DFT results

Br2 adsorbed on bare Mo(110), coverage 0.89 per nm², reacted: split into 2 × Br (on Mo), 1 Br-Br bond opened by r2SCAN+rVV10 → length of the shortest adsorbate-to-surface Br-Mo bond 2.63 Å
SiHBr2 adsorbate on Mo3Si(110), Si-terminated by rev-vdW-DF2 → d(Br_ads–Mo_surf), shortest 2.89 Å, d(Si_ads–Mo_surf), shortest 2.46 Å, shortest Si-Si bond length at the adsorbate/surface interface 2.90 Å, Br–Si bond length in the adsorbate 2.43 Å, Si–H bond length in the adsorbate 1.50 Å